* monoclinic HfO$_2$, P substituting for O, on the O site with 3 Hf neighbours at a mean 2.08 Å, net spin 0 μB at charge +3 and 1 μB at charge +2, in a metastable form at charge +3: HISS (remark: it has rearranged away from the named sites; one charge is never the lowest (negative U); one vibration describes it poorly; such barriers missed their lab check, and real ones can be far lower) classical activation energy for electron capture at charge +3, from the CC diagram 1.20 eV, Marcus electron-capture barrier, q = +3 0.10 eV